Simulation summary

When La7Rh5In6Ge3 (space group P-6) is calculated with DFT-r2SCAN, the N_4p(E_F) of Ge in states/(eV·Ge atom) is 0.61.
When LiAgPd2F6 (space group R3, #146) is calculated with DFT-r2SCAN, the valence-band hole effective mass within the ab plane is 15 mₑ and the hole effective mass along the c axis is 22 mₑ.
When Cu3VSeS3 (space group R3m, #160) is calculated with DFT-r2SCAN, the compression modulus is 45 GPa.
When Sc2Pd4ZnSn (space group R-3m, #166) is calculated with DFT-r2SCAN, the rigidity modulus is 39.1 GPa, the elastic modulus is 107 GPa, the ν is 0.37, the D_calc is 8.73 g/cm³, the bulk modulus (K) is 136 GPa and the universal anisotropy index A^U is 2.2.
We ran DFT-r2SCAN on Cr2Pd9Te (space group P4/mmm) and found that its total magnetic moment per atom is 0.0 μB per atom.
When Sc2Pd2Ga (space group Immm, #71) is calculated with DFT-r2SCAN, the electric field gradient V_zz at Sc is 1.63 ×10²¹ V/m², the scandium electric field gradient (EFG) asymmetry parameter is 0.66, the absolute value of eQV_zz/h at the scandium nucleus is 8.68 MHz, the frequency of the uppermost Sc NQR line is 1.78 MHz, the electric field gradient V_zz at Pd is 15.6 ×10²¹ V/m² and the palladium electric field gradient (EFG) asymmetry parameter is 0.16.
When C22H28N2O6 (space group P-1) is calculated with r²SCAN+rVV10, the first-neighbor distance r(H–N) is 1.03 angstrom, the first-neighbor distance r(C–H) is 1.08 angstrom, the first-neighbor distance r(C–O) is 1.26 angstrom and the shortest C–C distance is 1.35 angstrom.
When CaAl2GeO6 (space group R-3, #148) is calculated with DFT-r2SCAN, the valence-band hole effective mass within the ab plane is 3.8 mₑ and the hole effective mass along the c axis is 2.3 mₑ.